Task: estimate the r²SCAN+rVV10 result for V3Cr (Fm-3m, cubic).
Answer: cell volume per atom 12.6 Å3/atom

Task: estimate the SevenNet-0 (machine-learned potential) result for KSeO2F (P2_1/m, monoclinic).
Answer: cell volume per atom 20.1 Å3/atom